Calculated properties

r2SCAN meta-GGA run on La2GaSi2Ge in P-6m2 finished: energy of formation = -0.7 eV per atom
rVV10 run on Ga4Al4TeSe7 in P3m1 finished: energy of formation = -0.6 eV per atom
HSE06 hybrid DFT run on MoNb2W3 in P4/mmm finished: energy of formation = -0.1 eV per atom
WC run on La2Cr2O3S2 in #139 (remark: not the ground state; doubtful: it includes the strain energy of another functional's geometry) finished: energy of formation = -2.3 eV per atom